Computed values

GFN1-xTB (tight binding) predicts that ordered Sn$_{0.125}$Ge$_{0.125}$Si$_{0.75}$ (space group R3m) (at a pressure of 1 GPa) (remark: without LO-TO splitting) has a highest Γ-point phonon frequency of 463 1/cm.